Calculated properties

## Ba2YCr3O7 (space group Pmmm, No. 47)
r2SCAN+U shifted to the HSE06 gap results
direct absorption at 589 nm: 13 per μm

## K4NpS5 (space group I4/m)
r2SCAN+rVV10 shifted to the HSE06 gap results
direct absorption at 589 nm: 23 per μm

## Cu2NiTaO6 (space group P1, No. 1)
r2SCAN+U shifted to the HSE06 gap results
direct absorption at 589 nm: 38 per μm

## Sr4LaMn5O15 (space group C2/m, No. 12)
r2SCAN+U shifted to the HSE06 gap results
direct absorption at 589 nm: 23 per μm

## Na3Np2TiS6 (space group C2/m, No. 12)
r2SCAN shifted to the HSE06 gap results
direct absorption at 589 nm: 11 per μm

## C28H24N2O4S4 (space group P-1, No. 2)
r2SCAN+rVV10 shifted to the HSE06 gap results
direct absorption at 589 nm: 43 per μm

## Ag5Bi2F12 (space group C2/m, No. 12)
r2SCAN shifted to the HSE06 gap results
direct absorption at 589 nm: 13 per μm

## Sr7Mn7O20 (space group P2/m)
r2SCAN+U shifted to the HSE06 gap results
direct absorption at 589 nm: 8.8 per μm

## KCoCrSe3 (space group P2_1/m, No. 11)
r2SCAN shifted to the HSE06 gap results
direct absorption at 589 nm: 6.6 per μm

## Li2AgUBr8 (space group P-1, No. 2)
r2SCAN+U shifted to the HSE06 gap results
direct absorption at 589 nm: 8.9 per μm

## Fr2AgAuCl6 (space group I4/mmm, No. 139)
r2SCAN+rVV10 shifted to the HSE06 gap results
direct absorption at 589 nm: 44 per μm

## RbNa3Cu2P2 (space group Pm, No. 6)
r2SCAN shifted to the HSE06 gap results
direct absorption at 589 nm: 16 per μm

## Cs2CuBrCl6 (space group I4/mmm, No. 139)
r2SCAN+rVV10 shifted to the HSE06 gap results
direct absorption at 589 nm: 35 per μm

## Li3CaCrN3 (space group R-3, No. 148)
r2SCAN shifted to the HSE06 gap results
direct absorption at 589 nm: 28 per μm

## Cs4AsBr (space group C2/c, No. 15)
r2SCAN+rVV10 shifted to the HSE06 gap results
direct absorption at 589 nm: 11 per μm

## La2CdRhO6 (space group P2_1/c, No. 14)
r2SCAN shifted to the HSE06 gap results
direct absorption at 589 nm: 4.1 per μm

## WOF3 (space group C2/m, No. 12)
r2SCAN+U+rVV10 shifted to the HSE06 gap results
direct absorption at 589 nm: 27 per μm

## tetragonal CsAuI3 perovskite (space group I4/mmm, No. 139)
r2SCAN+rVV10 shifted to the HSE06 gap results
direct absorption at 589 nm: 31 per μm

## Cd2PdPuO6 (space group C2/m, No. 12)
r2SCAN shifted to the HSE06 gap results
direct absorption at 589 nm: 4.3 per μm

## BaRu(BO3)2 (space group R-3c, No. 167)
r2SCAN shifted to the HSE06 gap results
direct absorption at 589 nm: 26 per μm

## TlFe2Cl8 (space group C2/m, No. 12)
r2SCAN+U+rVV10 shifted to the HSE06 gap results
direct absorption at 589 nm: 12 per μm

## Ca2SnS3 (space group Immm, No. 71)
r2SCAN shifted to the HSE06 gap results
direct absorption at 589 nm: 4.6 per μm

## RbHoSnTe3 (space group P2_1/m, No. 11)
r2SCAN+rVV10 shifted to the HSE06 gap results
remark: 4f levels left out
direct absorption at 589 nm: 19 per μm

## KTiPSe5 (space group C2/m)
r2SCAN+rVV10 shifted to the HSE06 gap results
direct absorption at 589 nm: 16 per μm

## Mn2O(PO4) (space group C2/c, No. 15)
r2SCAN+U shifted to the HSE06 gap results
direct absorption at 589 nm: 5.5 per μm

## Rb2TiI4Br2 (space group C2/m)
r2SCAN+rVV10 shifted to the HSE06 gap results
direct absorption at 589 nm: 5.2 per μm
efficiency of an ideal solar cell 0.5 μm thick by direct absorption: 22.0 %

## Ca2GeSe3 (space group Immm, No. 71)
r2SCAN+rVV10 shifted to the HSE06 gap results
direct absorption at 589 nm: 16 per μm

## CaLa3Mn4O10 (space group Pc, No. 7)
r2SCAN+U shifted to the HSE06 gap results
direct absorption at 589 nm: 37 per μm

## Y2SiCl2 (space group P-3m1)
r2SCAN+rVV10 shifted to the HSE06 gap results
direct absorption at 589 nm: 36 per μm

## Li4RhGeO6 (space group C2)
r2SCAN shifted to the HSE06 gap results
direct absorption at 589 nm: 29 per μm

## Na4Au2AsP (space group Amm2, No. 38)
r2SCAN shifted to the HSE06 gap results
direct absorption at 589 nm: 23 per μm

## AgZn2WO6 (space group P2_1/c, No. 14)
r2SCAN shifted to the HSE06 gap results
direct absorption at 589 nm: 6.7 per μm